cubic SrTiO₃ (Pm-3m) doped with Nb on 12.5% of the Ti sites (2.1×10²¹ cm⁻³), periodic array of neutral dopants, at the undoped r2SCAN lattice, site symmetry m-3m; r2SCAN (remark: not checked against measurements; forms that distort the whole host were lower); mean nearest-neighbor distance of Nb 1.962 Å; displacement of Nb from the lattice site 0.00 Å; mean nearest-neighbor distance of the replaced atom in the undoped host 1.953 Å